Calculated properties

Within r2SCAN, NaKS (Pnma) is found to have a Pugh ratio (K/G) of 1.63, a longitudinal wave velocity of 4.90 km s⁻¹, a transverse speed of sound of 2.85 km s⁻¹, an average speed of sound of 3.16 km s⁻¹, a Debye temperature of 322 K and an amorphous limit of the lattice thermal conductivity of 0.69 W/(m·K).
Pb8ZnB6O18 (R-3) was studied in r2SCAN, where its Pugh ratio (K/G) equals 3.65, its longitudinal wave velocity equals 3.02 km s⁻¹, its transverse speed of sound equals 1.35 km s⁻¹, its average speed of sound equals 1.53 km s⁻¹, its Debye temperature equals 186 K and its amorphous limit of the lattice thermal conductivity equals 0.53 W/(m·K).
Within r2SCAN+rVV10, MnMg4Te5 (I-4) is found to have a Pugh ratio (K/G) of 3.07, a longitudinal wave velocity of 3.77 km s⁻¹, a transverse speed of sound of 1.80 km s⁻¹, an average speed of sound of 2.02 km s⁻¹, a Debye temperature of 188 K and an amorphous limit of the lattice thermal conductivity of 0.40 W/(m·K).
Within r2SCAN, BiCoS (P213) is found to have a Pugh ratio (K/G) of 1.43, a longitudinal wave velocity of 4.74 km s⁻¹, a transverse speed of sound of 2.85 km s⁻¹, an average speed of sound of 3.16 km s⁻¹, a Debye temperature of 361 K and an amorphous limit of the lattice thermal conductivity of 0.86 W/(m·K).
InRh3Ge2 (P63/mmc) was studied in r2SCAN (remark: metallic, and in good metals electrons carry most of the heat), where its Pugh ratio (K/G) equals 2.85, its longitudinal wave velocity equals 4.83 km s⁻¹, its transverse speed of sound equals 2.36 km s⁻¹, its average speed of sound equals 2.65 km s⁻¹, its Debye temperature equals 315 K and its amorphous limit of the lattice thermal conductivity equals 0.85 W/(m·K).
Within r2SCAN, Sc3WFe8 (R3m) (remark: metallic, and in good metals electrons carry most of the heat) is found to have a Pugh ratio (K/G) of 1.61, a longitudinal wave velocity of 5.76 km s⁻¹, a transverse speed of sound of 3.35 km s⁻¹, an average speed of sound of 3.72 km s⁻¹, a Debye temperature of 459 K and an amorphous limit of the lattice thermal conductivity of 1.2 W/(m·K).
Within r2SCAN, Pt7MnSr2P3 (I-4m2) (remark: metallic, and in good metals electrons carry most of the heat) is found to have a Pugh ratio (K/G) of 2.66, a longitudinal wave velocity of 4.33 km s⁻¹, a transverse speed of sound of 2.16 km s⁻¹, an average speed of sound of 2.43 km s⁻¹, a Debye temperature of 279 K and an amorphous limit of the lattice thermal conductivity of 0.72 W/(m·K).
Within r2SCAN, TiAg2SiO5 (P4/nmm) is found to have a Pugh ratio (K/G) of 5.16, a longitudinal wave velocity of 5.40 km s⁻¹, a transverse speed of sound of 2.12 km s⁻¹, an average speed of sound of 2.40 km s⁻¹, a Debye temperature of 306 K and an amorphous limit of the lattice thermal conductivity of 0.98 W/(m·K).